Calculated properties

- Cu8Sb, (110) thin film, approx. thickness 11 Å, Mn instead of the outermost Cu: DFT-PBEsol net magnetic moment 1.2 μB/atom
- orthorhombic YNiGa2 (001) surface (Cmcm, orthorhombic), thickness t = 9.9 Å: DFT-PBEsol surface energy 1.7 J/m2
- monoclinic AgCrO3F (C2/m, monoclinic), N substitutional on O (N_O) (1-fold site), 8.33% N doping: HSE06+D3(BJ) (remark: doubtful) calculated widest gap near the Fermi level 1.450 eV
- cubic Ta3Mn (Pm-3n, cubic), neutral Ta on the Mn site (Ta_Mn), 32-atom cell, Mn-rich growth conditions: DFT-PBEsol formation energy 0.8 eV
- rhombohedral ScInO3 (R3, rhombohedral), neutral O vacancy defect (Vac_O) (site 1 of 2), 40-atom simulation cell: DFT-PBEsol calculated widest gap near the Fermi level 1.665 eV, calculated gap between filled and empty levels 1.665 eV
- tetragonal CaPd2Au4 (I4/mmm, tetragonal): r2SCAN+SOC (remark: doubtful: it includes the strain energy of another functional's geometry) formation energy -0.5 eV/atom
- rhombohedral HfZrSnS6 (R3, rhombohedral), atomically thin sheet, 3 ML: HSE12 calculated smallest direct gap 2.252 eV
- In2GaAl2As5 (Imm2), (010) surface, 8.3 Å film: DFT-HSE06 surface energy 0.6 J/m2
- hexagonal Ba3Ca3As2P4 (P-62m, hexagonal), neutral O in an interstitial position (O_i), pure-element reservoirs, 36-atom supercell: SOGGA (remark: doubtful: it includes the strain energy of another functional's geometry) formation energy -3.5 eV
- tetragonal MnFe2Co9 (P4/mmm, tetragonal): SevenNet-l3i5 (machine-learned potential) elastic constant C44 129.5 GPa, Poisson's ratio (Hill average) 0.329
- trigonal Cs2NaMnH6 (P-3m1, trigonal), neutral H vacancy defect (Vac_H), pure-element reservoirs, 30-atom supercell: AM05 (remark: doubtful: it includes the strain energy of another functional's geometry) formation energy 1.3 eV
- orthorhombic CoAsS (010) surface (Pmn2_1, orthorhombic), thickness t = 4.5 Å: DFT-HSE06 density of states within about 0.2 eV of the Fermi level 0.346 states/eV per atom
- rhombohedral SrCoNi2 (11-20) surface (R-3m, rhombohedral), thickness t = 8.0 Å: DFT (LDA) work function 3.3 eV
- Mg3Sc4Rh (P4/mmm), (110) surface, 9.2 Å film: DFT-r2SCAN calculated band gap 0.0 eV
- orthorhombic Cu14ZnSn (Amm2, orthorhombic), neutral Cu vacancy defect (Vac_Cu) (site 5 of 7), 48-atom simulation cell: HISS density of states within about 0.4 eV of the Fermi level 0.218 states/eV per atom
- tetragonal Ti5WZn2 (100) surface (I4/mmm, tetragonal), thickness t = 6.8 Å: DFT-PBEsol work function 4.4 eV
- tetragonal RbCaCl3 (101) surface (P4/mbm, tetragonal), thickness t = 4.4 Å: DFT-r2SCAN ionization energy 7.2 eV
- tetragonal VCo3Ga2 (P4/mmm, tetragonal): rev-vdW-DF2 (remark: doubtful: it includes the strain energy of another functional's geometry) formation energy -0.3 eV/atom
- Fr3IrF6 (Fm-3m), neutral O interstitial, 30-atom cell: EV93 net spin moment of the cell 2 μB
- rhombohedral NaRhS2 (R-3m, rhombohedral), neutral Rh on the S site (Rh_S), 28-atom simulation cell: DFT-HSE06 calculated gap between filled and empty levels 1.720 eV, net spin moment of the cell 1 μB, largest spin moment on one atom 0.896 μB
- hexagonal ScRhAs (10-10) surface (P-62m, hexagonal), thickness t = 22.7 Å: MACE-MPA-0 (machine-learned potential) surface energy 1.4 J/m2
- hexagonal Ba5Ga5Si (P-6m2, hexagonal), Ge substitutional on Si (Ge_Si), 1 in every 4 substituted: DFT-HSE06 (remark: doubtful) density of states within about 0.4 eV of the Fermi level 0.265 states/eV per atom
- rhombohedral Zr3Ir4 (R-3, rhombohedral), Zn substitutional on Ir (Zn_Ir) (14-fold site), 1 in every 16 substituted: MACE-MPA-0 (machine-learned potential) substitution energy -0.4 eV
- Mg5TiIr6, (001) film, about 13 Å thick ({110} on the underlying cubic axes), with In for the outermost Mg: DFT-PBEsol calculated band gap 0.0 eV